{"formula": "ZrNiGe(11-20) slab", "sg": "P6₃mc, No. 186", "case": "4.1 Å film", "xc": "DFT-r2SCAN", "mean NN distance [Å]": 2.518, "separation of the film's two opposite outermost atomic planes [Å]": 2.558, "smallest interatomic separation [Å]": 2.501}
{"formula": "ZnGeN₂(110) slab", "sg": "I-42d, No. 122", "case": "4.8 Å film", "xc": "DFT-HSE06", "mean NN distance [Å]": 1.820, "separation of the film's two opposite outermost atomic planes [Å]": 3.601, "smallest interatomic separation [Å]": 1.735}
{"formula": "TaNiGe", "sg": "Pnma", "case": "(001) surface, 7.1 Å film", "xc": "DFT-r2SCAN", "mean NN distance [Å]": 2.448, "separation of the film's two opposite outermost atomic planes [Å]": 5.966, "smallest interatomic separation [Å]": 2.345}
{"formula": "MgVRu₂(110) slab", "sg": "P4/mmm, No. 123", "case": "8.4 Å film", "xc": "DFT-r2SCAN", "mean NN distance [Å]": 2.506, "separation of the film's two opposite outermost atomic planes [Å]": 6.800, "smallest interatomic separation [Å]": 2.427}
{"formula": "BaLaPd₂Ga₂(11-20) slab", "sg": "P-3m1, No. 164", "case": "6.8 Å film", "xc": "DFT-PBEsol", "mean NN distance [Å]": 2.728, "separation of the film's two opposite outermost atomic planes [Å]": 5.234, "smallest interatomic separation [Å]": 2.540}
{"formula": "Al3PAsSb", "sg": "C2221", "case": "(110) surface, 11.0 Å film", "xc": "DFT-r2SCAN", "mean NN distance [Å]": 2.451, "separation of the film's two opposite outermost atomic planes [Å]": 10.28, "smallest interatomic separation [Å]": 2.342}
{"formula": "β-SrCN₂(11-20) slab", "sg": "R-3m, No. 166", "case": "7.9 Å film", "xc": "DFT-HSE06", "mean NN distance [Å]": 1.547, "separation of the film's two opposite outermost atomic planes [Å]": 5.807, "smallest interatomic separation [Å]": 1.224}
{"formula": "Zr₆MoAg(100) slab", "sg": "C2/m, No. 12", "case": "9.3 Å film", "xc": "DFT-r2SCAN", "mean NN distance [Å]": 2.867, "separation of the film's two opposite outermost atomic planes [Å]": 7.330, "smallest interatomic separation [Å]": 2.695}
{"formula": "TiSnSSe₃", "sg": "Cm, No. 8", "case": "sheet, 1 layer", "xc": "r2SCAN+D3(BJ)", "mean NN distance [Å]": 2.552, "height difference Δz between the highest and lowest atoms [Å]": 3.138, "length of lattice vector a [Å]": 3.630, "cell parameter along the b axis [Å]": 12.91}
{"formula": "Sr2MgAg", "sg": "P4/mmm", "case": "(110) surface, 5.5 Å film", "xc": "DFT-r2SCAN", "mean NN distance [Å]": 3.204, "separation of the film's two opposite outermost atomic planes [Å]": 3.144, "smallest interatomic separation [Å]": 3.161}
{"formula": "Co₃AgCu₂(11-20) slab", "sg": "P3m1, No. 156", "case": "3.8 Å film", "xc": "DFT-r2SCAN", "mean NN distance [Å]": 2.374, "separation of the film's two opposite outermost atomic planes [Å]": 3.042, "smallest interatomic separation [Å]": 2.120}
{"formula": "MgScS₂(11-20) slab", "sg": "R-3m, No. 166", "case": "10.8 Å film", "xc": "DFT-r2SCAN", "mean NN distance [Å]": 2.537, "separation of the film's two opposite outermost atomic planes [Å]": 9.160, "smallest interatomic separation [Å]": 2.501}
{"formula": "NdCu2In", "sg": "Fm-3m", "case": "(110) surface, 4.7 Å film", "xc": "DFT-PBEsol", "mean NN distance [Å]": 2.665}
{"formula": "WMo2Co2", "sg": "I4mm", "case": "(110) surface, 8.8 Å film", "xc": "DFT-PBEsol", "mean NN distance [Å]": 2.448, "separation of the film's two opposite outermost atomic planes [Å]": 6.599, "smallest interatomic separation [Å]": 2.363}
{"formula": "Hg₃Zn₂Te₅(010) slab", "sg": "Imm2, No. 44", "case": "11.2 Å film", "xc": "DFT-HSE06", "mean NN distance [Å]": 2.702, "separation of the film's two opposite outermost atomic planes [Å]": 9.180, "smallest interatomic separation [Å]": 2.641}
{"formula": "CaMgAgGa(110) slab", "sg": "F-43m, No. 216", "case": "9.8 Å film", "xc": "DFT-r2SCAN", "mean NN distance [Å]": 2.861, "separation of the film's two opposite outermost atomic planes [Å]": 8.689, "smallest interatomic separation [Å]": 2.779}
{"formula": "PtPd5GeSi2", "sg": "Amm2", "case": "(010) surface, 16.7 Å film", "xc": "DFT-r2SCAN", "mean NN distance [Å]": 2.416, "separation of the film's two opposite outermost atomic planes [Å]": 15.09, "smallest interatomic separation [Å]": 2.321}
{"formula": "WMo4Se10", "sg": "Cm", "case": "sheet, 2 layers", "xc": "r2SCAN+D3(BJ)", "mean NN distance [Å]": 2.525, "height difference Δz between the highest and lowest atoms [Å]": 9.846, "average interlayer distance d [Å]": 6.524}
{"formula": "HfTiSi(10-10) slab", "sg": "P-62m, No. 189", "case": "6.0 Å film", "xc": "DFT-r2SCAN", "mean NN distance [Å]": 2.623, "separation of the film's two opposite outermost atomic planes [Å]": 4.560, "smallest interatomic separation [Å]": 2.524}
{"formula": "MgCdZn₂Se₄(010) slab", "sg": "Cm, No. 8", "case": "4.1 Å film", "xc": "DFT-HSE06", "mean NN distance [Å]": 2.425, "separation of the film's two opposite outermost atomic planes [Å]": 2.701, "smallest interatomic separation [Å]": 2.374}
{"formula": "MgLaZn(10-10) slab", "sg": "P-62m, No. 189", "case": "6.4 Å film", "xc": "DFT-r2SCAN", "mean NN distance [Å]": 2.886, "separation of the film's two opposite outermost atomic planes [Å]": 5.078, "smallest interatomic separation [Å]": 2.784}
{"formula": "In5CPN3", "sg": "Cm", "xc": "DFT-PBEsol", "mean NN distance [Å]": 2.257, "length of lattice vector a [Å]": 10.86, "cell parameter along the b axis [Å]": 4.607, "lattice parameter c [Å]": 7.512, "interaxial angle β in the conventional cell [degrees]": 126.2, "mean interatomic distance between nitrogen and its 6 nearest neighbouring atoms [Å]": 2.436}
{"formula": "SrCaGe(100) slab", "sg": "P4/nmm, No. 129", "case": "7.3 Å film", "xc": "DFT-r2SCAN", "mean NN distance [Å]": 2.976, "separation of the film's two opposite outermost atomic planes [Å]": 6.051, "smallest interatomic separation [Å]": 2.859}
{"formula": "Mg2Ir3Zn3", "sg": "Amm2", "case": "(010) surface, 17.8 Å film", "xc": "DFT-r2SCAN", "mean NN distance [Å]": 2.580, "separation of the film's two opposite outermost atomic planes [Å]": 15.74, "smallest interatomic separation [Å]": 2.505}
{"formula": "PtCu3", "sg": "R-3m", "case": "(11-20) surface, 6.6 Å film", "xc": "DFT-r2SCAN", "mean NN distance [Å]": 2.478, "separation of the film's two opposite outermost atomic planes [Å]": 5.259, "smallest interatomic separation [Å]": 2.409}
{"formula": "Sc₂AsTe(11-20) slab", "sg": "R-3m, No. 166", "case": "13.8 Å film", "xc": "DFT-r2SCAN", "mean NN distance [Å]": 2.733, "separation of the film's two opposite outermost atomic planes [Å]": 12.33, "smallest interatomic separation [Å]": 2.590}
{"formula": "Cd₄HgS₄Se(010) slab", "sg": "Cm, No. 8", "case": "8.3 Å film", "xc": "DFT-HSE06", "mean NN distance [Å]": 2.497, "separation of the film's two opposite outermost atomic planes [Å]": 6.988, "smallest interatomic separation [Å]": 2.463}
{"formula": "Ruddlesden-Popper Sr₂TiO₄(001) slab", "sg": "I4/mmm, No. 139", "case": "6.3 Å film", "xc": "DFT-PBEsol", "mean NN distance [Å]": 2.148, "separation of the film's two opposite outermost atomic planes [Å]": 3.930, "smallest interatomic separation [Å]": 1.938}
{"formula": "Heusler MnRu₂Ga(110) slab", "sg": "Fm-3m, No. 225", "case": "8.4 Å film", "xc": "DFT-r2SCAN", "remark": "not the ground state; doubtful", "mean NN distance [Å]": 2.543, "separation of the film's two opposite outermost atomic planes [Å]": 6.724, "smallest interatomic separation [Å]": 2.485}
{"formula": "Rb₂CdF₂Cl₂(100) slab", "sg": "I4/mmm, No. 139", "case": "11.4 Å film", "xc": "DFT-HSE06", "mean NN distance [Å]": 2.544, "separation of the film's two opposite outermost atomic planes [Å]": 9.700, "smallest interatomic separation [Å]": 2.234}
{"formula": "Ag₂GeTe₃(010) slab", "sg": "Cc, No. 9", "case": "20.0 Å film", "xc": "DFT-r2SCAN", "mean NN distance [Å]": 2.641, "separation of the film's two opposite outermost atomic planes [Å]": 18.77, "smallest interatomic separation [Å]": 2.530}
{"formula": "Hf₂NiCu₃Ga₂(11-20) slab", "sg": "P3m1, No. 156", "case": "4.1 Å film", "xc": "DFT-r2SCAN", "mean NN distance [Å]": 2.536, "separation of the film's two opposite outermost atomic planes [Å]": 2.657, "smallest interatomic separation [Å]": 2.467}